Computed values

Formula  Space group  Case  Theory  Remark  Result
quartz (SiO₂)  P3₂21  iron atom occupying a silicon lattice site (Fe(Si)), charge -1, spin 5/2, about C2 symmetry, nucleus: O with 1 Si at 1.58 Å and 1 Fe at 1.84 Å, 1.84 Å from the atom with the most spin, mean of 2 alike  PBEsol on HSE06 geometries  -  Fermi contact hyperfine coupling a_iso of ¹⁷O -14.8 MHz; ¹⁷O dipolar hyperfine coupling T (A∥ = a_iso + 2T) -1.79 MHz; ¹⁷O C_Q -3.02 MHz; Voronoi atomic spin population ρ 0.212 electrons
β-Ga₂O₃  C2/m  oxygen–oxygen defect pair (Oᵢ–Oᵢ), charge -1, spin 1/2, about Ci symmetry, nucleus: O with 3 Ga at 1.84 to 1.96 Å, 2.52 Å from the atom with the most spin, mean of 2 alike  HSE06  this charge is never the stable one  Fermi contact hyperfine coupling a_iso of ¹⁷O -7.96 MHz; ¹⁷O dipolar hyperfine coupling T (A∥ = a_iso + 2T) -3.04 MHz; ¹⁷O C_Q 5.55 MHz; nuclear quadrupole coupling asymmetry η 0.34; Voronoi atomic spin population ρ 0.014 electrons; integrated s spin density inside the atomic PAW sphere 0.001 electrons
alpha-Al₂O₃  R3̄c  iron atom occupying an aluminum lattice site (Fe(Al)), charge -2, spin 3/2, about C3 symmetry, nucleus: O with 3 Al at 1.77 to 1.87 Å and 1 Fe at 2.02 Å, 2.02 Å from the atom with the most spin, mean of 3 alike  HSE06  -  Fermi contact hyperfine coupling a_iso of ¹⁷O -6.79 MHz; ¹⁷O dipolar hyperfine coupling T (A∥ = a_iso + 2T) -1.47 MHz; ¹⁷O C_Q 2.14 MHz; nuclear quadrupole coupling asymmetry η 0.76; Voronoi atomic spin population ρ 0.024 electrons; integrated s spin density inside the atomic PAW sphere 0.002 electrons
HfO2  Pca21  vacancy of Hf, charge -3, spin 1/2, about C1 symmetry, nucleus: O with 2 Hf at 2.11 to 2.12 Å and 1 O at 2.20 Å, with the most spin  HSE06  this charge is never the stable one; the electron may be partly the host's own  Fermi contact hyperfine coupling a_iso of ¹⁷O -46.4 MHz; ¹⁷O dipolar hyperfine coupling T (A∥ = a_iso + 2T) -123 MHz; ¹⁷O C_Q -13.4 MHz; nuclear quadrupole coupling asymmetry η 0.30; Voronoi atomic spin population ρ 0.807 electrons; integrated s spin density inside the atomic PAW sphere 0.012 electrons
HfSiO4  I41/amd  interstitial H next to interstitial H, charge -1, spin 1/2, about C2 symmetry, nucleus: O with 1 Si at 1.70 Å and 2 Hf at 2.10 to 2.22 Å, 2.57 Å from the atom with the most spin, mean of 2 alike  DD-PBE0 on HSE06 geometries  this charge is never the stable one  Fermi contact hyperfine coupling a_iso of ¹⁷O -14.7 MHz; ¹⁷O dipolar hyperfine coupling T (A∥ = a_iso + 2T) -3.04 MHz; ¹⁷O C_Q -3.09 MHz; Voronoi atomic spin population ρ 0.020 electrons
InGaZnO4  P2/m  N on O's site next to Zn on Ga's site, Ga and Zn ordered in rows, charge +1, spin 1/2, on the O site with 2 Ga and 2 Zn at a mean 1.99 Å, about Cs symmetry, nucleus: O with 1 Ga at 1.88 Å and 3 Zn at 1.96 to 2.20 Å, 3.25 Å from the atom with the most spin, mean of 2 alike  PBEsol on HSE06 geometries  this charge is never the stable one  Fermi contact hyperfine coupling a_iso of ¹⁷O -4.21 MHz; ¹⁷O dipolar hyperfine coupling T (A∥ = a_iso + 2T) -2.38 MHz; ¹⁷O C_Q 2.65 MHz; Voronoi atomic spin population ρ 0.014 electrons
wurtzite ZnO  -  ruthenium atom occupying a zinc lattice site (Ru(Zn)), charge +3, spin 1/2, about Cs symmetry, nucleus: O with 1 Ru at 2.01 Å and 3 Zn at 2.06 to 2.08 Å, 2.01 Å from the atom with the most spin  HSE06  -  Fermi contact hyperfine coupling a_iso of ¹⁷O -4.02 MHz; ¹⁷O dipolar hyperfine coupling T (A∥ = a_iso + 2T) -9.50 MHz; ¹⁷O C_Q -3.98 MHz; nuclear quadrupole coupling asymmetry η 0.52; Voronoi atomic spin population ρ 0.049 electrons; integrated s spin density inside the atomic PAW sphere 0.001 electrons
monoclinic ZrO2  P21/c  Sn on Zr's site, charge +1, spin 1/2, about C1 symmetry, nucleus: O with 1 Sn at 2.17 Å and 2 Zr at 2.22 to 2.27 Å, with the most spin  PBEsol on HSE06 geometries  -  Fermi contact hyperfine coupling a_iso of ¹⁷O -18.3 MHz; ¹⁷O dipolar hyperfine coupling T (A∥ = a_iso + 2T) -67.8 MHz; ¹⁷O C_Q -5.72 MHz; Voronoi atomic spin population ρ 0.467 electrons
tetragonal SrTiO₃  I4/mcm  titanium monovacancy (V(Ti)), charge -3, spin 1/2, about C1 symmetry, nucleus: O with 1 Ti at 1.94 Å and 4 Sr at 2.44 to 3.05 Å, with the most spin  DD-PBE0 on HSE06 geometries  this charge is never the stable one; some of the distortion may be the host's own  Fermi contact hyperfine coupling a_iso of ¹⁷O -28.5 MHz; ¹⁷O dipolar hyperfine coupling T (A∥ = a_iso + 2T) -104 MHz; ¹⁷O C_Q -12.0 MHz; Voronoi atomic spin population ρ 0.684 electrons
ordered Hf₀.₅Zr₀.₅O₂  Pc  lanthanum atom occupying a hafnium lattice site (La(Hf)), polar orthorhombic phase, Hf and Zr in alternate (001) planes, charge 0, spin 1/2, about C1 symmetry, nucleus: O with 2 Hf at 2.13 to 2.20 Å, 1 Zr at 2.27 Å and 1 O at 2.28 Å, with the most spin  HSE06  a lower, rearranged state exists; the defect's images may have set the spin's place  Fermi contact hyperfine coupling a_iso of ¹⁷O -58.3 MHz; ¹⁷O dipolar hyperfine coupling T (A∥ = a_iso + 2T) -89.4 MHz; ¹⁷O C_Q -8.65 MHz; nuclear quadrupole coupling asymmetry η 0.05; Voronoi atomic spin population ρ 0.562 electrons; integrated s spin density inside the atomic PAW sphere 0.011 electrons